Simulation summary

When BaCaCd₄As₄ (Cmmm, No. 65) is calculated with SevenNet-0 (machine-learned potential) (remark: without LO-TO splitting), the highest zone-center phonon frequency is 162 cm⁻¹.
When NiAg₃ (P6₃/mmc, No. 194) is calculated with EAM (force field) (remark: without LO-TO splitting), the highest zone-center phonon frequency is 196 cm⁻¹.
We ran SevenNet-l3i5 (machine-learned potential) on Ba2Zn2GeSn (P-6m2) (remark: without LO-TO splitting) and found that its highest zone-center phonon frequency is 170 cm⁻¹.
When Pb₆S₂SeTe₃ (Pmmm, No. 47) is calculated with PET-OMat-S (machine-learned potential) (remark: without LO-TO splitting), the highest zone-center phonon frequency is 173 cm⁻¹.